DFT results

heavily doped AlSb (F-43m) with 3.12% substitution of Al by C ([C] = 5.4×10²⁰ cm⁻³), periodically repeated neutral impurity, at the pure host's r2SCAN+rVV10 lattice constants, SOC not included by LAK on r2SCAN geometries (remark: not checked against measurements) => calculated VBM-referenced mean energy of the in-gap impurity band (IB) for majority spin 0.63 eV, calculated minimum energy E_min of the impurity-derived majority-spin gap states (vs. VBM) 0.26 eV, calculated energy above E_v of the top of the majority-spin impurity band in the band gap 0.71 eV, occupancy of the majority-spin in-gap impurity band 94 %, C-projected weight of the in-gap impurity band (majority spin) 16 %, percentage of the dopant-induced majority-spin band in the gap residing on the atoms next to carbon 49 %
Al_Hf in the TiN(001)/a-HfO2/TiN(001) stack, in amorphous HfO2, 5.2 Å from the outermost electrode layer at interface 1, site with 6 O nearest neighbours, areal density 8.6×10¹³ cm⁻² by LAK (remark: one site in one model) => defect charge state q at the Fermi level of the electrode -1 e, number of electrons transferred from the defect to the electrode (Bader) -0.47, net Bader charge of the Al atom 2.60 e
single Ta adatom at a type-A step edge (square microfacet) of Os(0001) by GGA-PBEsol (remark: the same calculation in r2SCAN+rVV10 missed its lab check on metal adatoms) => adsorption energy at the step foot, relative to the free atom (negative = bound) -10.054 eV
a-SiO2 (4.1 OH/nm²), band of the umbrella of CH3 bonded to Si (2 modes per cell) at the reacting site after the step O-H* + SiMe3(OMe) → O-SiMe2(OMe)* + CH4, cell area 1.5 nm² by GGA-PBEsol (remark: not checked against measurements; one small patch, and a learned potential made the glass; the product may have lower forms) => IR intensity per cell with the field normal to the surface 38 km/mol
amorphous gallium-zinc oxide (5:1 Ga:Zn), O atom (bonded to 2 Ga and 1 Zn; 2.86 Å from the defect) at an O vacancy with one H 2.9 Å away (charge -1; as H on metal; the missing O was bonded to 3 Ga; the metals nearest to the vacant site are Ga at 1.6 Å, Ga at 1.6 Å, Ga at 2.1 Å, Ga at 3.4 Å and Ga at 3.4 Å) by LAK on r2SCAN geometries (remark: such values missed their lab check; a learned potential made the glass; metals trap two of the electrons) => nuclear quadrupole coupling constant C_Q of ¹⁷O 5.19 MHz
HF attack on an AlCl2(H2O)-SbH2 cluster representing AlSb with Al–Sb bond rupture in aqueous medium, 3 extra explicit H2O, [etchant] = 1 M, incoming ligand coordinates to the metal first by ωB97M-V/SMD//B3LYP-D4 (remark: this method missed its lab check; the change with temperature is unreliable; the metal has fewer neighbors than in many solids, so may react far more easily than its film; the metal may hold too few waters; ωB97M-V's barriers on metals are below measured ones) => Gibbs free energy barrier at 80 °C (largest rise from the reactants or any preceding minimum) 40.3 kJ/mol, decadic logarithm of the Eyring–Polanyi rate per bond in s⁻¹ at 80 °C with etchant at 1 mol dm⁻³ 6.9
aqueous conversion of [Fe(C6H6O7)(H2O)3] (octahedral, quintet, ligand bound by 1 alcohol OH and 2 carboxyl O, protonated at carboxyl O and coordinated alcohol O) to [Fe(C6H6O7)(H2O)2] (trigonal bipyramidal, quintet, ligand bound by 1 alcohol OH and 2 carboxyl O, protonated at carboxyl O and coordinated alcohol O), balanced by liquid water; ligand, in any protonation state: citrate by ωB97M-V/SMD//B3LYP-D4 with no outer waters (remark: not checked against measurements) => standard ΔG at 25 °C 16.7 kJ/mol
[Cr(C3H3O4)(H2O)4]2+ = [Cr(C3H2O4)(H2O)4]+ + H+ (aqueous), ligand, in any protonation state: malonate by LC-ωPBE-D3(BJ)/SMD//B3LYP-D4 with no outer waters and a literature proton hydration energy (remark: the same calculation in ωB97M-V/SMD missed its lab check; the method's mean absolute error on like measurements is 4.1 log units) => dissociation constant (pKa, 25 °C) -5.0
amorphous indium-gallium oxide (1:5 In:Ga), O atom (bonded to 1 In and 2 Ga at 1.86 to 2.12 Å), sample 7, generated by quenching, no defect introduced by LAK on r2SCAN geometries (remark: such values missed their lab check; a learned potential made the glass) => nuclear quadrupole coupling constant C_Q of ¹⁷O 4.30 MHz
amorphous In-Ga-Zn oxide (In:Ga:Zn = 3:2:1), O atom (bonded to 3 In and 1 Ga at 2.07 to 2.27 Å), defect-free, quenched sample 7 by LAK on r2SCAN geometries (remark: such values missed their lab check; a learned potential made the glass) => nuclear quadrupole coupling constant C_Q of ¹⁷O 2.48 MHz
wurtzite AlN with Zn on 8.33% of the cation sites and Ge on 8.33% of the cation sites, stress-free, one quasi-random Al40Zn4Ge4N48 cell, uniform polarization reversal through the layered hexagonal structure by GGA-PBEsol (remark: the same calculation in r2SCAN+rVV10 missed its lab check; real films switch at far lower fields) => ideal coercive field from the steepest point of the switching energy profile, forward 29.4 MV/cm, theoretical intrinsic coercivity from the steepest slope of the polarization-reversal path, backward 29.9 MV/cm
bare tetragonal SrTiO3(001), TiO2-ended, recoil ejection of Sr from the surface, 21.69 eV Sr recoil perpendicular to and away from the surface, site 1.85 Å below the outermost atom, 12 Sr–O surface bonds, cell area 1.21 nm², 0 K, one run by r2SCAN molecular dynamics => attractive force drawing Sr back to the surface after 139.5 fs 1.37 eV/Å, attractive force drawing Sr back to the surface after 160.5 fs 0.92 eV/Å, attractive force drawing Sr back to the surface after 184.5 fs 0.38 eV/Å
clean silicon (100) surface with p(2×2) dimer buckling, band of the bend of CH bonded to two C and Hf (the 2nd highest in wavenumber of 6 such; one mode per cell) at the reacting site after the step HfCp(NMe2)3 → Hf(C5H5)(NMe2)2* + NMe2*, cell area 1.2 nm² by GGA-PBEsol (remark: the product may have lower forms) => band position (harmonic approximation) 1231 cm^-1
aqueous cleavage of the Ge-N bond of Ge(OH)3-NHGeH3 (a cluster model of germanium oxynitride) by H2O2 (keeping its O-O bond), 3 additional explicit water molecules, 1 M etchant, associative mechanism by PBE0-D3(BJ)/SMD//B3LYP-D4 (remark: this method missed its lab check) => relative Gibbs energy of the pre-reactive complex (25 °C, separated reactants as zero) 11.6 kJ/mol, Gibbs free energy of the first transition state (Ge-O bond formation and 2 H transfers) relative to the separated reactants at 25 °C 45.9 kJ/mol, Gibbs free energy of the first intermediate (adduct) relative to the separated reactants at 25 °C -2.6 kJ/mol, Gibbs free energy of TS2 (Ge–O bond formation and 3 H transfers) relative to the separated reactants at 25 °C 47.9 kJ/mol, relative Gibbs energy of the adduct INT2 (25 °C, separated reactants as zero) 26.3 kJ/mol, Gibbs free energy of TS3 (Ge-O bond cleavage) relative to the separated reactants at 25 °C 34.0 kJ/mol
Cl loss from adsorbed SiH2Cl2 to give SiH2Cl* and Cl* on the Co/Si termination of CoSi(100) in the presence of preadsorbed Si (13.7 atoms nm⁻²), surface cell area 1.17 nm² by optB88-vdW//rev-vdW-DF2 (remark: the same calculation in rev-vdW-DF2 missed its lab check on clean surfaces' barriers) => energy barrier for the surface reaction from the adsorbed initial state 0.68 eV, reverse activation energy relative to the separately adsorbed products 1.74 eV, transition-state energy relative to the gas-phase reactant 0.18 eV
amorphous In-Ga-Zn oxide (In:Ga:Zn = 2:1:3), O atom (bonded to 2 In and 1 Ga; 3.95 Å from the defect) at interstitial H (charge +1; as a hydroxyl; nearest metals Zn at 2.4 Å, Zn at 2.5 Å, In at 2.5 Å, Ga at 2.7 Å and In at 2.7 Å) by r²SCAN (remark: such values missed their lab check; a learned potential made the glass; includes a lasting rearrangement of the glass) => nuclear quadrupole coupling constant C_Q of ¹⁷O 4.20 MHz, quadrupolar asymmetry parameter η_Q 0.35